Computed values

| Crystal | Space group | Method | Remark | Result |
|---|---|---|---|---|
| ScNiAs | Pnma | r2SCAN+rVV10 | - | formation energy -1.11 eV per atom |
| CoGaB | I4/mmm | r2SCAN meta-GGA | - | volumetric mass density 7.39 g cm⁻³; energy above the lowest-energy combination of other phases 246 meV/atom; cohesive energy per atom 4.55 eV per atom; DOS at EF 0.34 per eV per atom |
| Al3BC3 | P6_3/mmc | derived from diffusion Monte Carlo on cohesion (with LDA's fixed nodes) and from the RPA on formation and cohesion (on r2SCAN's orbitals) | - | RPA underestimation of the cohesive energy 0.37 eV per atom |
| GeS6SiSn | P1 | r2SCAN+rVV10 | - | magnetic moment per atom 0.00 μ_B/atom |
| GeHf2NiTe5 | P-3m1 | r2SCAN+rVV10 | - | magnetic moment per atom 0.01 μ_B/atom |
| Al2Fe2Ge | I4/mmm | r2SCAN meta-GGA | - | volumetric mass density 6.31 g cm⁻³; energy above the lowest-energy combination of other phases 156 meV/atom; cohesive energy per atom 4.12 eV per atom; DOS at EF 0.28 per eV per atom |
| Ti2CuSn | Cmmm | r2SCAN meta-GGA | the magnetic order is undecided | magnetic moment per atom 0.00 μ_B/atom |
| (10-12)-oriented N5Nb4V surface | P6_3/mmc | r2SCAN meta-GGA | - | E_surf 2.76 J/m2 |
| Cu2FeGaS4 | I-42m | r2SCAN meta-GGA | - | maximum atomic magnetic moment μ_max 3.50 μB; magnetization 0.00 T; lowest energy among non-FM spin configurations, referenced to FM -57 meV per magnetic atom |
| AgAsMn3Te2 | P4/nmm | r2SCAN+rVV10 | - | shear modulus of elasticity 17 GPa; Young modulus 42 GPa |
| TaPt2B | P-1 | r2SCAN meta-GGA | - | volumetric mass density 18.20 g cm⁻³; energy above the lowest-energy combination of other phases 118 meV/atom; cohesive energy per atom 6.98 eV per atom; DOS at EF 0.41 per eV per atom |
| HfN6Sc6 | R-3 | r2SCAN meta-GGA | - | volumetric mass density 5.50 g cm⁻³; cohesive energy per atom 6.59 eV per atom; DOS at EF 0.202 per eV per atom |